Formula; Space group; Case; Theory; Result
In7GaAs8; F-43m; -; r²SCAN+rVV10; net magnetic moment μ 0.0 μB per atom
triclinic YWN2; P-1; -; DFT-HSE06; "calculated minimum direct energy gap 0.76 eV; calculated SOC-corrected band gap 0.29 eV"
příbramite (CuSbSe2); Pnma; -; DFT-HSE06; calculated minimum direct energy gap 1.30 eV
Cs2CaSe2; Ibam; (141) surface; r²SCAN+rVV10; surface energy per unit area 0.4 J/m2
Y2RuGa4Ge2; I4/mmm; -; DFT-r2SCAN; "crystallographic density D_x 6.67 g/cm3; energy above the convex hull of competing phases 14 meV atom⁻¹; cohesive energy per atom 4.37 eV atom⁻¹; total density of states (TDOS) at E_F 0.38 per eV per atom"
orthorhombic TmTaB4; Pbam; -; DFT-r2SCAN; "intermediate-to-maximum principal plasma frequency ratio 0.71; flat-surface solar absorptance 52 %; visible light transmittance of a film 10 nm thick 27 %; localised surface plasmon Q factor (−ε_1/ε_2) for 633 nm light 0.00; reflectance R at λ = 633 nm 45 %; reflectance difference between polarizations at 633 nm 1 points"
tetragonal Mg30CoAlO32; P4/mmm; -; r²SCAN+U; compression modulus 168 GPa
tetragonal RbLiBeTe2; I-4m2; -; r²SCAN+rVV10 with the gap of HSE06, with independent particles; "extinction coefficient k of the film at 365 nm 0.16; film RI at 365 nm 2.86"
Tl3NbS4; I-43m; -; the Bethe-Salpeter equation for an X-ray absorption spectrum (on r²SCAN's bands); Bethe–Salpeter S 1s photoabsorption cross section at the lowest-energy peak 0.28 Mb
orthorhombic La3AlS6; Cmc21; -; r²SCAN+rVV10; "shear modulus μ 25 GPa; Young's modulus (Y) 66 GPa"
orthorhombic Y3Ni2Cu9; Immm; -; DFT-r2SCAN; "intermediate-to-maximum principal plasma frequency ratio 0.73; flat-surface solar absorptance 34 %; visible light transmittance of a film 200 nm thick 0.00 %; localised surface plasmon Q factor (−ε_1/ε_2) for 555 nm light 0.43; reflectance R at λ = 555 nm 58 %; reflectance difference between polarizations at 555 nm 7 points"
monoclinic Mg7Pd2Ga2; C2/m; -; DFT-r2SCAN; formation enthalpy -0.4 eV atom⁻¹